cubic zinc sulfide, aluminum dopant on a zinc site next to a missing zinc atom, charge -1, Cs symmetry, atom: the defect's Al, with 4 S as neighbours; DFT-r2SCAN (remark: the defect has a further local mode, which wasn't calculated); on-site force constant (stiffest axis, with all other atoms held) 14.9 eV/Å²; on-site force constant (middle axis, with all other atoms held) 11.4 eV/Å²; on-site force constant (softest axis, with all other atoms held) 11.1 eV/Å²
alpha-quartz GeO2 (space group P3121), Mg on Ge's site, charge +2, spin 2, about C1 symmetry, nucleus: Ge with 4 O at 1.74 to 1.80 Å, 1.8 Å from the atom with the most spin; DFT-HSE06 (remark: a lower, rearranged state exists; the ground state is unsure; the isotropic part lacks core polarization); principal ⁷³Ge hyperfine value (smallest in size) 6.04 MHz; principal ⁷³Ge hyperfine value (middle in size) 6.10 MHz; principal ⁷³Ge hyperfine value (largest in size) 6.22 MHz